DFT results

Within r²SCAN, NdZnSbO in P4/nmm (remark: 4f levels left out) is found to have an energy above the convex hull of 0.0 meV per atom, a crystallographic density Dx of 6.93 g/cc and a ΔEf with SOC of -1.841 eV/atom.

Within r2SCAN+rVV10, C12H10N2O3 in P-1 is found to have an energy above the convex hull of 359 meV per atom, an atomization energy per atom of 5.05 eV/atom and a crystallographic density Dx of 1.51 g/cc.